{"compound": "O dangling bond (backed by one Si) with Cl in place of the O near the interface of SiO2 on Si(001) (model 2)", "system": "3.8 Å into the amorphous SiO2 from interface 2", "method": "r²SCAN", "remark": "one site in one model; shallow levels aren't counted", "equilibrium charge state for any Fermi level position in the Si gap [e]": 0.00}
{"compound": "interstitial O near the interfaces of Hf0.5Zr0.5O2 on an interfacial SiO2 layer on Si(001)", "system": "0.1 Å into the amorphous Hf0.5Zr0.5O2 from interface 2, the first interface of SiO2 with Hf0.5Zr0.5O2, bonded to 1 Si + 2 Zr at charge 0, bonded to 1 Si + 2 Zr at charge -2", "method": "TASK", "remark": "one site in one model; shallow levels aren't counted; the defect moves or rebonds away from this site; its depth differs with its charge", "equilibrium charge state for any Fermi level position in the Si gap [e]": -2}
{"compound": "oxygen vacancy (V_O) in the vicinity of the Si2N2O/Si(001) interface", "system": "0.3 Å into the amorphous Si2N2O from interface 1, at a site bonded to 2 Si", "method": "r²SCAN", "remark": "one site in one model; shallow levels aren't counted; includes a wider rearrangement of the stack", "equilibrium charge state for any Fermi level position in the Si gap [e]": 0.00}
{"compound": "Si4O5N2/Si(001)", "system": "Si dangling bond (backed by three Si, a model of the Pb1 centre) with Sb in place of the Si near the interface, 1.1 Å into the Si from interface 2", "method": "r²SCAN", "remark": "one site in one model; shallow levels aren't counted", "equilibrium charge state for any Fermi level position in the Si gap [e]": 0.00}
{"compound": "C on Si's site near the interface of Si3N4 on Si(001)", "system": "3.8 Å into the Si from interface 1", "method": "TASK", "remark": "one site in one model; shallow levels aren't counted", "equilibrium charge state for any Fermi level position in the Si gap [e]": 0.00}